DFT results

r²SCAN predicts that As6O13 (space group P21/m) has a conduction-band effective mass of 0.39 m₀.
r²SCAN predicts that KSbF4 (space group Pmmn) has a conduction-band effective mass of 4.00 m₀.
r2SCAN+U gives Ca3Co2Si4O14 (space group Cm) a conduction-band effective mass of 32.00 m₀.
r²SCAN gives SrPdF6 (space group R-3) a conduction-band effective mass of 5.90 m₀.